Formula, Space group, System, Functional, Remark, Isotropic ³¹P hyperfine coupling a [MHz], Axial ³¹P hyperfine coupling b (A∥ = a + 2b) [MHz]
gallium phosphide (GaP), -, "V_P, charge +2, spin 1/2, about C3v symmetry, nucleus: P with 4 Ga at 2.35 to 2.37 Å, 5.77 Å from the atom with the most spin, mean of 6 alike", DD-PBE0 on HSE06 geometries, this charge is never the stable one; the isotropic part lacks core polarization, 13.8, 1.22
zinc-blende InP, F-43m, "vacancy of P, charge +2, spin 1/2, about C3v symmetry, nucleus: P with 4 In at 2.55 to 2.56 Å, 6.27 Å from the atom with the most spin, mean of 6 alike", DD-PBE0 on HSE06 geometries, this charge is never the stable one; the isotropic part lacks core polarization, 12.1, 1.11